{"formula": "C12H16Cl4N2O6Pt", "sg": "P-1", "xc": "r2SCAN+rVV10", "minimum hydrogen–oxygen bond distance d_min [Å]": 0.97, "minimum nitrogen–hydrogen bond distance d_min [Å]": 1.03, "minimum hydrogen–carbon bond distance d_min [Å]": 1.08, "minimum carbon–oxygen bond distance d_min [Å]": 1.22, "nearest-neighbour C–C distance [Å]": 1.38, "minimum hydrogen–chlorine bond distance d_min [Å]": 2.25}
{"formula": "Ba2InAsTe5", "sg": "Cmc21", "xc": "hybrid DFT (HSE06)", "theoretical minimum vertical gap between the valence and conduction bands [eV]": 1.58, "theoretical E_g^SOC [eV]": 1.18, "theoretical E_g^dir (with SOC) [eV]": 1.28}